First-principles data

Tm2Hg4Cd2Zn (C2/m) by DFT-r2SCAN (remark: 4f moments left out) => total magnetic moment per atom 0.00 Bohr magnetons per atom
Li3AlN2 (lithium aluminum nitride) (No. 122) by r²SCAN+rVV10 => total magnetic moment per atom 0.00 Bohr magnetons per atom